orthorhombic Cu₂BeSiO₄ (C222) | r²SCAN | total magnetic moment per atom: 0.00 Bohr magnetons per atom
K4Po3 (P63/mmc) | r²SCAN+rVV10 | total magnetic moment per atom: 0.00 Bohr magnetons per atom
kotulskite (PdTe) (P6₃/mmc) | rev-vdW-DF2 | total magnetic moment per atom: 0.00 Bohr magnetons per atom
rhombohedral Pd₃Sb₄S₄ (R3) | r²SCAN+rVV10 | total magnetic moment per atom: 0.00 Bohr magnetons per atom
hexagonal Ba₂AcAu₃Si₃ (P6̄m2) | r²SCAN | total magnetic moment per atom: 0.00 Bohr magnetons per atom
tetragonal SmCuZnGe₂ (P4/nmm) | r²SCAN (remark: 4f moments left out) | total magnetic moment per atom: 0.00 Bohr magnetons per atom
monoclinic K₃(NO₂)₂I (C2/m) | r²SCAN | total magnetic moment per atom: 0.00 Bohr magnetons per atom
tetragonal LiLuO₂ (I4₁/amd) | HSE | total magnetic moment per atom: 0.00 Bohr magnetons per atom
rhombohedral Ca₃SnO (R3̄m) | HSE | total magnetic moment per atom: 0.00 Bohr magnetons per atom
Cu2MgGeSe4 (Pmn21) | r²SCAN+rVV10 | total magnetic moment per atom: 0.00 Bohr magnetons per atom
orthorhombic Cs₂Pd₃S₄ (Fmmm) | r²SCAN+rVV10 | total magnetic moment per atom: 0.00 Bohr magnetons per atom
trigonal CdGeTeO₆ (P312) | HSE | total magnetic moment per atom: 0.00 Bohr magnetons per atom